Ta2CB (P-6m2) / r²SCAN+D3(BJ) / D(E) averaged from about 0.2 eV below to about 0.2 eV above EF: 0.253 states/eV per atom / mean magnitude of the group velocity on the Fermi surface: 6.148 10⁵ m/s / polarization-averaged intraband plasma energy: 4.501 eV / basal-plane Drude plasma energy ħω_p: 3.182 eV / ħω_p,c: 6.366 eV / direction-averaged ρλ: 17.88 10⁻¹⁶ Ω m²
NbCu5 (F-43m), at p = 6 GPa / DFT-HSE06 / atomic volume: 12 Å³ per atom
TiMoSi2 (Pmm2) / DFT-PBEsol / wavenumber of the lowest-lying optical phonon at the Brillouin zone centre (negative if imaginary): 182.6 1/cm / λep: 0.412 / 300 K electron mean free path: 6.842 nm
LiCuGa2Se4 (I-4) / DFT (LDA) (remark: doubtful: it includes the strain energy of another functional's geometry) / heat of formation: -0.7 eV atom⁻¹
Ir2AuZn3 (P4/mmm) / DFT-HSE06 / D(E) averaged from about 0.4 eV below to about 0.4 eV above EF: 0.223 states/eV per atom
RbYS2 (P63/mmc) / rev-vdW-DF2 / wavenumber of the lowest-lying optical phonon at the Brillouin zone centre (negative if imaginary): 50.34 1/cm
1T-NbSe2, sheared by +5.4% between the [11-20] and [0001] axes / BEEF-vdW / D(E) averaged from about 0.2 eV below to about 0.2 eV above EF: 0.641 states/eV per atom / mean magnitude of the group velocity on the Fermi surface: 4.254 10⁵ m/s / strain-induced change in total energy: 1.296 meV/atom / τ: 0.323 GPa
Mg4ZnCdSe6 (C2/m) / DFT-r2SCAN / wavenumber of the lowest-lying optical phonon at the Brillouin zone centre (negative if imaginary): 42.93 1/cm
Ge3P4 (Fd-3m) / HISS / D(E) averaged from about 0.4 eV below to about 0.4 eV above EF: 0.323 states/eV per atom
Mg2ZrS2O2 (Cm) / M05 / calculated electronic band gap: 4.3 eV
La2TiNbGe2 (P-4m2), ε_biax = -1% in the (001) plane / r²SCAN+D3(BJ)+SOC / D(E) averaged from about 0.2 eV below to about 0.2 eV above EF: 0.845 states/eV per atom / strain-induced change in total energy: 1.911 meV/atom / mean in-plane stress (negative in compression): -1.531 GPa
RhIrCu4 (P4/mmm) / DFT-PBEsol / C33: 217.2 GPa / C44: 122.9 GPa / polarization-averaged intraband plasma energy: 5.895 eV / basal-plane Drude plasma energy ħω_p: 6.759 eV / ħω_p,c: 3.590 eV / direction-averaged ρλ: 7.175 10⁻¹⁶ Ω m²
MnAlSn (Pnma), +1.6% biaxial strain in the (001) plane / PET-OMat-S (machine-learned potential) / strain-induced change in total energy: 2.537 meV/atom / mean in-plane stress (negative in compression): 1.800 GPa
Mo2IrSi3 (P4/mmm) / DFT-PBEsol / D(E) averaged from about 0.2 eV below to about 0.2 eV above EF: 0.610 states/eV per atom
ZnRhF6 (R-3), +2.4% equibiaxial strain in (0001), other strain components zero / HISS / maximum site-projected spin moment: 0.720 Bohr magnetons / strain-induced change in total energy: 2.156 meV/atom / mean in-plane stress (negative in compression): 1.065 GPa
Ge3Pb3C2 (Pmm2) / DFT-PBEsol / heat of formation: 0.6 eV atom⁻¹